Computed values

According to PBE0-D3(BJ)//ωB97X-D3(BJ), gaseous ZnMePh (name: methyl(phenyl)zinc) (remark: not checked against measurements; the ion is at best metastable) has an adiabatic electron affinity of -0.24 eV and an anion vertical detachment energy of 0.54 eV.

According to B2GP-PLYP-D3(BJ)//ωB97X-D3(BJ), gaseous GaMe2(NH2) (name: amidodimethylgallium) (remark: not checked against measurements; the ion is at best metastable) has an adiabatic electron affinity of -0.34 eV and an anion vertical detachment energy of 0.39 eV.

According to PBE0-D3(BJ)//ωB97X-D3(BJ), gaseous O2 (name: oxygen) (remark: this method's mean absolute error is over its lab check's limit) has an adiabatic electron affinity of 0.26 eV.

At the ωB97M-V//ωB97X-D3(BJ) level, gaseous SiHF(NsBu2) (name: (di-sec-butylamido)fluorohydridosilicon) (remark: not checked against measurements) shows an adiabatic electron affinity of 1.55 eV.

At the r2SCAN-D4//ωB97X-D3(BJ) level, gaseous In(OH) (name: hydroxoindium) (remark: not checked against measurements; more diffuse functions might bind the anion more) shows an adiabatic electron affinity of 0.21 eV and an anion vertical detachment energy of 0.27 eV.

According to r2SCAN-D4//ωB97X-D3(BJ), gaseous Mo(PH3) (name: (phosphine)molybdenum) (remark: not checked against measurements; a species has a lower, rearranged form; the ion is at best metastable) has an adiabatic electron affinity of 0.21 eV.

According to ωB97M-V//ωB97X-D3(BJ), gaseous CH2FBr (name: bromofluoromethane) (remark: not checked against measurements) has an adiabatic electron affinity (the anion is in loosely held pieces) of 0.64 eV.

According to ωB97M-V//ωB97X-D3(BJ), gaseous Y(SiH3)2 (name: bis(silyl)yttrium) (remark: not checked against measurements) has an adiabatic electron affinity of 1.53 eV.

According to ωB97M-V//ωB97X-D3(BJ), gaseous MoH (name: molybdenum monohydride) (remark: not checked against measurements; a ground state's spin is unsure) has an adiabatic electron affinity of 0.53 eV and an anion vertical detachment energy of 0.53 eV.

At the PBE0-D3(BJ)//ωB97X-D3(BJ) level, gaseous c-C2H4O (name: ethylene oxide) (remark: not checked against measurements; the ion is at best metastable) shows an adiabatic electron affinity (the anion is rearranged) of -0.68 eV and an anion vertical detachment energy (the anion is rearranged) of 1.58 eV.

At the r2SCAN-D4//ωB97X-D3(BJ) level, gaseous Mo(iPrCp)H2 (name: dihydrido(isopropylcyclopentadienyl)molybdenum) (remark: not checked against measurements; a ground state's spin is unsure) shows an adiabatic electron affinity of 1.10 eV and an anion vertical detachment energy of 1.26 eV.

At the ωB97M-V//ωB97X-D3(BJ) level, gaseous (CH3)2SiNSi(CH3)3 (remark: not checked against measurements) shows an adiabatic electron affinity of 0.42 eV.

At the ωB97M-V//ωB97X-D3(BJ) level, gaseous MgCpH (name: (cyclopentadienyl)hydridomagnesium) (remark: not checked against measurements; more diffuse functions might bind the anion more; the ion is at best metastable) shows an adiabatic electron affinity of -0.29 eV and an anion vertical detachment energy of 0.12 eV.

According to PBE0-D3(BJ)//ωB97X-D3(BJ), gaseous W(CO)2(NO) (name: dicarbonyl(nitrosyl)tungsten) (remark: not checked against measurements; a ground state's spin is unsure) has an adiabatic electron affinity of 1.89 eV and an anion vertical detachment energy of 2.26 eV.

According to ωB97M-V//ωB97X-D3(BJ), gaseous ZrEtCl2 (name: dichloro(ethyl)zirconium) (remark: not checked against measurements; a ground state's spin is unsure) has an adiabatic electron affinity (the anion is rearranged) of 1.00 eV and an anion vertical detachment energy (the anion is rearranged) of 1.14 eV.

At the CCSD(T)//ωB97X-D3(BJ) level, gaseous BCl3 (name: boron trichloride) (remark: not checked against measurements) shows an adiabatic electron affinity of 0.51 eV and an anion vertical detachment energy of 1.73 eV.

At the ωB97M-V//ωB97X-D3(BJ) level, gaseous GeH2(NHMe) (name: dihydrido(methylamido)germanium) (remark: not checked against measurements) shows an adiabatic electron affinity of 1.48 eV.

At the ωB97M-V//ωB97X-D3(BJ) level, gaseous (CH3)3CNCHCHN (remark: not checked against measurements) shows an adiabatic electron affinity of 1.00 eV.

At the r2SCAN-D4//ωB97X-D3(BJ) level, gaseous Si(NHSiMe3) (name: (trimethylsilylamido)silicon) (remark: not checked against measurements; a ground state's spin is unsure) shows an adiabatic electron affinity of 0.47 eV and an anion vertical detachment energy of 0.64 eV.

At the ωB97M-V//ωB97X-D3(BJ) level, gaseous Ir(hfac) (name: (hexafluoroacetylacetonato)iridium) (remark: not checked against measurements; spin-contaminated) shows an adiabatic electron affinity of 1.75 eV and an anion vertical detachment energy of 2.06 eV.

At the PBE0-D3(BJ)//ωB97X-D3(BJ) level, gaseous ZnH(vinyl) (name: hydrido(vinyl)zinc) (remark: not checked against measurements; more diffuse functions might bind the anion more; the ion is at best metastable) shows an adiabatic electron affinity of -0.30 eV and an anion vertical detachment energy of 0.26 eV.

According to ωB97M-V//ωB97X-D3(BJ), gaseous ScCl(NEtMe) (name: chloro(ethylmethylamido)scandium) (remark: not checked against measurements) has an adiabatic electron affinity (the anion is rearranged) of 0.86 eV.

At the CCSD(T)//ωB97X-D3(BJ) level, gaseous SiMeCl2 (name: dichloro(methyl)silicon) shows an adiabatic electron affinity of 2.22 eV.

At the ωB97M-V//ωB97X-D3(BJ) level, gaseous CF3CF2CH2 (remark: not checked against measurements) shows an adiabatic electron affinity (the anion is much stretched) of 1.74 eV.

According to PBE0-D3(BJ)//ωB97X-D3(BJ), gaseous InH(NMe3) (name: hydrido(trimethylamine)indium) (remark: not checked against measurements; the ion is at best metastable; a dipole-bound anion wouldn't show in this basis) has an adiabatic electron affinity (the anion is in loosely held pieces) of 0.00 eV.

According to CCSD(T)//ωB97X-D3(BJ), gaseous TiCp(NH2) (name: amido(cyclopentadienyl)titanium) (remark: not checked against measurements; a ground state's spin is unsure; more diffuse functions might bind the anion more; the ion is at best metastable) has an adiabatic electron affinity of 0.02 eV and an anion vertical detachment energy of 0.16 eV.

According to B2GP-PLYP-D3(BJ)//ωB97X-D3(BJ), gaseous ClO3 (name: chlorine trioxide) has an adiabatic electron affinity of 4.05 eV.

At the CCSD(T)//ωB97X-D3(BJ) level, gaseous Co(SiH3) (name: (silyl)cobalt) (remark: not checked against measurements; a ground state's spin is unsure) shows an adiabatic electron affinity of 0.81 eV and an anion vertical detachment energy of 1.05 eV.

According to r2SCAN-D4//ωB97X-D3(BJ), gaseous C2F3Br (name: bromotrifluoroethylene) (remark: not checked against measurements) has an adiabatic electron affinity of 0.81 eV and an anion vertical detachment energy of 2.94 eV.

At the r2SCAN-D4//ωB97X-D3(BJ) level, gaseous Al(OMe)3 (name: trimethoxoaluminium) (remark: not checked against measurements; the ion is at best metastable) shows an adiabatic electron affinity of 0.28 eV and an anion vertical detachment energy of 1.31 eV.

According to ωB97M-V//ωB97X-D3(BJ), gaseous BCl(OH2) (name: aquachloroboron) (remark: not checked against measurements; the ion is at best metastable) has an adiabatic electron affinity of 0.30 eV and an anion vertical detachment energy of 0.61 eV.

According to ωB97M-V//ωB97X-D3(BJ), gaseous SiF(OSiMe3) (name: fluoro(trimethylsiloxo)silicon) (remark: not checked against measurements) has an adiabatic electron affinity of 0.00 eV.